Crystal & Space group & Theory & Result \\
\hline
Al3Au2PtZrHf2 & Amm2 & r2SCAN meta-GGA & elastic tensor component C11 245 GPa; elastic tensor component C12 124 GPa; elastic tensor component C13 123 GPa; elastic tensor component C22 241 GPa; elastic tensor component C23 102 GPa; elastic tensor component C33 244 GPa \\
AuScO2 & P63/mmc & r2SCAN meta-GGA & elastic tensor component C11 216 GPa; elastic tensor component C12 75.6 GPa; elastic tensor component C13 113 GPa; elastic tensor component C33 383 GPa; elastic tensor component C44 17.7 GPa \\
Ca6Zn2Al & Immm & r2SCAN meta-GGA & elastic tensor component C44 18.2 GPa; elastic tensor component C55 12.4 GPa; elastic tensor component C66 19.5 GPa \\
Al9Ni3Dy & R32 & r2SCAN meta-GGA & elastic tensor component C11 233 GPa; elastic tensor component C12 66.2 GPa; elastic tensor component C13 47.3 GPa; elastic tensor component C33 243 GPa; elastic tensor component C44 84.1 GPa; elastic tensor component C14 0.2 GPa \\
trinickel disulfide & Cmcm & r2SCAN meta-GGA & elastic tensor component C11 232 GPa; elastic tensor component C12 72.2 GPa; elastic tensor component C13 98.8 GPa; elastic tensor component C22 234 GPa; elastic tensor component C23 98.9 GPa; elastic tensor component C33 241 GPa \\
Zn4IrNi3 & Pmmm & r2SCAN meta-GGA & elastic tensor component C44 52.4 GPa; elastic tensor component C55 127 GPa; elastic tensor component C66 128 GPa \\
Ru3NiAs6P2 & P2/m & r2SCAN meta-GGA & elastic tensor component C11 311 GPa; elastic tensor component C12 123 GPa; elastic tensor component C13 89.6 GPa; elastic tensor component C22 221 GPa; elastic tensor component C23 62.2 GPa; elastic tensor component C33 359 GPa \\
CoHfSi3 & Cmmm & r2SCAN meta-GGA & elastic tensor component C44 90.1 GPa; elastic tensor component C55 90.5 GPa; elastic tensor component C66 106 GPa \\